Calculated properties

Within HSE06 at r2SCAN's lattice, a H–H defect pair (H$_{i}$–H$_{i}$) in cubic C in Fd$\bar{3}$m (charge 0, C3v symmetry, local vibrational mode: the highest of 3, shared by the defect's H and H) is found to have a harmonic vibrational wavenumber of 3884 cm^-1.
The band of the wag of NH2 bonded to two Si (one mode per cell) at the reacting site after the step N-MoF5* + NH3 → N-MoF4(NH2)* + HF (earlier: MoF6 binds at N-H and loses F as HF; one surface proton had also moved) on (0001) face of beta-Si$_3$N$_4$ carrying 6.0 NH$_2$ sites and 6.0 NH sites per nm² (1.5 nm² cell) was studied in r2SCAN+rVV10 (remark: such values missed their lab check in r2SCAN+rVV10; the product may have lower forms), where its ω$_{harm}$ equals 1218 cm^-1 and its harmonic frequency of the deuterated isotopologue (D replacing H) equals 950 cm^-1.
Within DFT-r2SCAN, a Cl–H defect pair (Cl$_{S}$–H$_{i}$) in 2H-MoS$_2$ (2H polytype, at the measured lattice, charge 0, Cs symmetry, local vibrational mode: the 3rd highest of 5, a bend or wag of H across its bonds to Mo and Cl) is found to have a harmonic vibrational wavenumber of 647 cm^-1 and a harmonic frequency with the defect's H replaced by D of 497 cm^-1.
The band of the O-H stretch of OH bonded to Si (one mode per cell) at the reacting site after the step O-HfCl3* + N2H4 → O-HfCl2(NHNH2)* + HCl (earlier: HfCl4 binds at O-H and loses Cl as HCl) on α-cristobalite SiO2(101) with 4.9 single silanols per nm² (1.6 nm² cell) was studied in DFT-PBEsol (remark: such values missed their lab check in r2SCAN+rVV10; the product may have lower forms), where its ω$_{harm}$ equals 3636 cm^-1.